Calculated properties

2H-silver cobaltite in P6_3/mmc, +2.25% (0001) biaxial strain, out-of-plane dimension fixed by DFT (PBEsol) → average nearest-neighbor distance ⟨dNN⟩ 1.972 Å, shortest Co nearest-neighbour distance 1.919 Å, maximum distance from Co to its first-shell neighbors 1.919 Å
ordered Ge0.4Si0.6 in R3m, shear strain of +1.2% between the [11-20] and [0001] directions by DFT (PBE) → average nearest-neighbor distance ⟨dNN⟩ 2.400 Å, shortest Ge nearest-neighbour distance 2.411 Å, maximum distance from Ge to its first-shell neighbors 2.429 Å
HfPbSe2Te2, sheet by DFT (PBE) → average nearest-neighbor distance ⟨dNN⟩ 2.766 Å, out-of-plane distance between the outermost atoms 3.622 Å, lattice parameter along the a axis 3.827 Å, b-axis lattice constant 7.346 Å, average Pb-site bond length (6 nearest neighbors) 3.122 Å
Pt2InP in Pmn2_1, ε = +2% along [001], all other strain components zero by DFT (PBEsol) → average nearest-neighbor distance ⟨dNN⟩ 2.477 Å, shortest P nearest-neighbour distance 2.382 Å, maximum distance from P to its first-shell neighbors 2.692 Å
wurtzite beryllium telluride, ε = +1.5% along [11-20], all other strain components zero by DFT (PBEsol) → average nearest-neighbor distance ⟨dNN⟩ 2.434 Å, shortest Te nearest-neighbour distance 2.434 Å, maximum distance from Te to its first-shell neighbors 2.445 Å
ordered MgSn0.5Si0.5N2 in I-4, +3% (001) biaxial strain, out-of-plane dimension fixed by DFT (PBEsol) → average nearest-neighbor distance ⟨dNN⟩ 1.918 Å, shortest Mg nearest-neighbour distance 2.128 Å, maximum distance from Mg to its first-shell neighbors 2.180 Å
ordered SrHf0.5Ti0.5O3 in Pmm2, +3% (010) biaxial strain, out-of-plane dimension fixed by r2SCAN meta-GGA → average nearest-neighbor distance ⟨dNN⟩ 2.109 Å, shortest Ti nearest-neighbour distance 1.815 Å, maximum distance from Ti to its first-shell neighbors 2.364 Å
ScSb (scandium monoantimonide) in Fm-3m, lattice parameters set to ScAs values by DFT (PBE) → average nearest-neighbor distance ⟨dNN⟩ 2.744 Å, average Sb-site bond length (6 nearest neighbors) 2.744 Å
ordered CoGe0.25Si0.75 in R3, +3% (10-10) biaxial strain, out-of-plane dimension fixed by DFT (PBEsol) → average nearest-neighbor distance ⟨dNN⟩ 2.332 Å, shortest Si nearest-neighbour distance 2.301 Å, maximum distance from Si to its first-shell neighbors 2.853 Å
FeCoAs2 in Pmn2_1, +2.4% (001) biaxial strain, out-of-plane dimension fixed by DFT (PBEsol) → average nearest-neighbor distance ⟨dNN⟩ 2.311 Å, shortest Fe nearest-neighbour distance 2.315 Å, maximum distance from Fe to its first-shell neighbors 2.912 Å
ScAuH2F2 in R3m, lattice parameters set to LuAuH2F2 values by PBE+D3(BJ) → average nearest-neighbor distance ⟨dNN⟩ 1.974 Å, average Sc-site bond length (7 nearest neighbors) 2.063 Å
ZnZrI6 in R3, +3% shear strain between [11-20] and [1-100] by PBE+D3(BJ) → average nearest-neighbor distance ⟨dNN⟩ 2.827 Å, shortest Zn nearest-neighbour distance 2.801 Å, maximum distance from Zn to its first-shell neighbors 2.890 Å